Calculated properties

formula & space group & case & method & remark & result & experiment \\
\hline
BaSrNF & R3m, rhombohedral & - & PBEsol & doubtful & hole conductivity effective mass (directional harmonic mean) 3.876 m₀ & - \\
hexagonal chromium disilicide & - & under uniaxial strain of +2.4% in the [0001] direction, other dimensions fixed & rSCAN & - & hole conductivity effective mass (directional harmonic mean) 1.214 m₀; E(ε) − E(0) 8.222 meV per atom; tension-positive uniaxial stress 9.507 GPa & unstrained CrSi2 (C40, P6222): hole mass = 3.2 m_e (density-of-states) \\